orthorhombic Fe6GaAl in #65 was studied in r²SCAN, where its density equals 7.42 g/cm³, its formation energy ΔE_cp relative to the most competing phases equals 7 meV per atom, its cohesive energy equals 4.45 eV atom⁻¹ and its density of states at the Fermi level equals 0.40 per eV per atom. RuOs3 in P63/mmc was studied in revTPSS, where its density equals 20.29 g/cm³ and its density of states at the Fermi level equals 0.62 per eV per atom. Within r2SCAN+rVV10, monoclinic Cs2RuRh3Sb4 in #8 is found to have a density of 6.99 g/cm³, a formation energy ΔE_cp relative to the most competing phases of 3 meV per atom, a cohesive energy of 4.17 eV atom⁻¹ and a density of states at the Fermi level of 0.23 per eV per atom. Within r2SCAN+rVV10, tetragonal BaTa16Re6As4 in #123 is found to have a density of 14.93 g/cm³, a cohesive energy of 7.74 eV atom⁻¹ and a density of states at the Fermi level of 0.314 per eV per atom.